DFT results

1. GaInSSe (space group #160), ultrathin sheet, 2 layers: PBE+D3(BJ) nearest-neighbor distance averaged over all atoms 2.508 angstrom, thickness t measured between outermost atomic centres 13.04 angstrom, average spacing between neighboring layers 8.025 angstrom
2. ZnCl2 (space group Pna21), (100) surface, 9.6 Å film: PBEsol nearest-neighbor distance averaged over all atoms 2.196 angstrom, separation of the film's two opposite outermost atomic planes 7.835 angstrom, shortest nearest-neighbor distance 2.132 angstrom
3. Mo4V (010) surface (space group #69), 4.4 Å film: PBE nearest-neighbor distance averaged over all atoms 2.525 angstrom, separation of the film's two opposite outermost atomic planes 2.162 angstrom, shortest nearest-neighbor distance 2.479 angstrom
4. GeNiPdSi (010) surface (space group #26), 18.2 Å film: PBE nearest-neighbor distance averaged over all atoms 2.374 angstrom, separation of the film's two opposite outermost atomic planes 16.85 angstrom, shortest nearest-neighbor distance 2.334 angstrom